Crystal	Symmetry	System	Theory	Remark	Heat of solution of iridium (references: bulk Ir and bulk Ta) [eV]
Ta4N3	#139	iridium dopant on a tantalum site, rocksalt superstructure with ordered vacancies, minimum over the inequivalent sites	optB86b-vdW on r²SCAN geometries	not checked against measurements	2.80